Simulation summary

* WK$_2$O$_4$ in C2/m, No. 12, +1.6% (001) biaxial strain, out-of-plane dimension fixed: GGA-PBEsol directionally averaged hole effective mass (harmonic mean) 3.286 m0, strain energy 1.926 meV per atom, direction-averaged in-plane stress σ$_{ip}$ (positive for tension) 1.015 GPa
* ordered CdS$_{0.6}$Se$_{0.2}$Te$_{0.2}$ in Imm2, No. 44: Stillinger-Weber (force field) (remark: without LO-TO splitting) highest optical phonon frequency at Γ 374 1/cm
* B$_4$N$_3$As in Imm2, No. 44, in the unit cell of B$_4$N$_3$P: LDA N(E) within ~0.2 eV of E$_F$ 0.050 states/eV per atom
* CdSe in F$\bar{4}$3m, No. 216, in the unit cell of CdS: HSE calculated electronic band gap 1.53 eV [observed: unstrained CdSe (zinc blende, F-43m): band gap 1.71 eV]
* Cd$_3$S$_2$Se in R3, No. 146: GGA-PBEsol electron effective mass m* 0.09 m0
* ordered TiPtGe$_{0.5}$Si$_{0.5}$ in R3m, No. 160, under biaxial strain of +1% in the (11$\bar{2}$0) plane: optB88-vdW (remark: doubtful) electron effective mass m* 0.53 m0
* ZnCd$_5$S$_6$ in Cm, No. 8: r²SCAN E$_{form}$ -0.82 eV/atom
* ordered Mg$_{0.5}$Cd$_{0.5}$Ag in Fm$\bar{3}$m, No. 225: PET-OMAD-S (machine-learned potential) lowest optical phonon frequency at Γ (imaginary shown as negative) 92.28 1/cm
* Fe2CoPd in R-3m: PET-OMat-S (machine-learned potential) V/N 12.6 Å^3/atom
* InLa$_6$Mg in P4/mmm, No. 123: PET-OMAD-S (machine-learned potential) (remark: without LO-TO splitting) highest optical phonon frequency at Γ 173 1/cm
* SnSe, two-dimensional crystal, isotropic in-plane strain of +4.8%: HSE06@PBE E$_{vac}$ − E$_{CBM}$ 3.51 eV
* TiSiO$_4$ in Cmmm, No. 65: B3LYP calculated electronic band gap 2.99 eV
* AlAg in P3m1, No. 156: LDA N(E) within ~0.2 eV of E$_F$ 0.284 states/eV per atom, mean magnitude of the group velocity on the Fermi surface 8.018 10⁵ m/s
* RbCs$_5$Cl$_6$ in P2/m, No. 10: GGA-PBEsol calculated electronic band gap 4.79 eV
* VWS3Se in P3m1: GGA-PBE N(E) within ~0.2 eV of E$_F$ 0.319 states/eV per atom, electron spin polarization in an energy window around E$_F$ -48.71 %, largest single-site spin moment (m$_{max}$) 0.910 μB
* Sn$_2$Li$_7$ in Cmmm, No. 65, [010] axis strained uniaxially by +1%: r²SCAN+rVV10 calculated electronic band gap 0.00 eV